Computed values

We ran MACE-MPA-0 (machine-learned potential) on CoAgCu5 (R3m) (remark: without LO-TO splitting) and found that its ω_max(Γ) is 230 cm^-1. We ran r²SCAN on monoclinic Ag₂GeS₃ (P2₁/c) and found that its formation energy per atom is -0.30 eV atom⁻¹. Measurements on Ag2GeS3 (Cmc21) find a formation enthalpy of -198 kJ/mol (298 K, EMF). When monoclinic Pb₇SnIr₂ (Cm) is calculated with r²SCAN, the theoretical density is 12.30 g/cm3, the average nearest-neighbor distance is 2.836 Å, the a is 9.408 Å, the unit-cell parameter b is 9.360 Å, the length of lattice vector c is 5.990 Å and the interaxial angle β in the conventional cell is 90.31 degrees. When the monoclinic Y₂O₃ (001) surface (slab thickness = 5.6 Å) is calculated with HSE, the specific surface energy is 1.93 J m⁻². Experimentally, Y2O3 (monoclinic, C2/m) has a mean surface energy of 2.78 J/m² (surface enthalpy). We ran HSE on neutral Cu on the Au site (CuAu) in tetragonal Cu₉AuPt₂ (P4/mmm) (48-atom simulation cell, with respect to the elemental phases) (remark: doubtful: it includes the strain energy of another functional's geometry) and found that its defect formation enthalpy ΔHf is 0.29 eV. When KNaGe2As2 (P3m1) is calculated with r²SCAN (remark: doubtful), the effective mass of electrons is 0.27 m_0. When LaRuSi2 (P21/m) is calculated with r2SCAN+SOC, the mean density of states in a window of roughly ±0.4 eV centred on EF is 0.394 states/eV per atom. We ran HSE03 on the orthorhombic Ru₂YCP (100) surface (Cmcm) (slab thickness = 3.7 Å) and found that its mean density of states in a window of roughly ±0.2 eV centred on EF is 0.355 states/eV per atom. We ran r²SCAN on a substitutional Zn impurity at the Sn site (ZnSn) in rhombohedral SnAu₃Sc₄ (R3̄m) (substituted fraction x = 1/4) and found that its substitutional energy is 0.27 eV. We ran optPBE-vdW on the orthorhombic Al₂Th₂C₃ (010) surface (Pnnm) (slab thickness = 11.5 Å) and found that its mean density of states in a window of roughly ±0.2 eV centred on EF is 0.254 states/eV per atom. We ran HSE on a substitutional B impurity at the N site (BN) in δ-WN (substituted fraction x = 1/18) (remark: doubtful: the cells may differ in a second way, such as a distortion that only some of them made, so their differences needn't come from the stated change) and found that its substitutional energy is -2.02 eV. When neutral H at an interstitial site (Hᵢ) in monoclinic Mo₂WNbC₂ (P2₁) (24-atom simulation cell, with respect to the elemental phases) is calculated with r²SCAN, the defect formation enthalpy ΔHf is 0.15 eV. We ran GGA-PBEsol on Si substituting for Ge in Y3NiAl3Ge2 (P31m) (1 in 6) and found that its substitutional energy is 0.13 eV. We ran MGGAC on the tetragonal Pt₂TiMgSr (100) surface (I4̄m2) (slab thickness = 8.5 Å) and found that its work function Φ is 3.36 eV. When triclinic Al₄Sc₄SO₁₁ (P1) (dopants on nearby sites) is calculated with r2SCAN+D3(BJ), the energy change ΔE on forming the pair from isolated defects is -0.789 eV. When the monoclinic ordered Ga₀.₂Al₀.₈P₀.₂As₀.₈ (010) surface (Cm) (slab thickness = 8.0 Å) is calculated with HSE, the calculated direct gap Eg,dir is 1.893 eV.